First-principles data

The initial uptake of B2H6 with no inhibitor on clean silicon (100) with p(2×2) buckled dimers versus amorphous SiO2 with OH groups at a density of 4.1 nm⁻² (precursor at 10 Pa) was studied in transition-state theory on r2SCAN+rVV10 (no better than guessing on published processes) (remark: this method missed its lab check on sticking probabilities; first steps on ideal surfaces, not a film's selectivity; one patch of a glass that a learned potential made; the slab has a lower form; this approach missed its lab check on selectivity; uptake on bare Si may be too low), where its log10 of the ratio of the uptake rate on bare Si to that on SiO2 at 400 °C equals 6.0.